compound & symmetry & case & theory & formation energy [eV] \\
\hline
Y$_5$SiSe$_5$ & P$\bar{1}$, No. 2 & neutral Y vacancy (site 2 of 3), 33-atom supercell, elemental reference states & MACE-MPA-0 (machine-learned potential) & 3.34 \\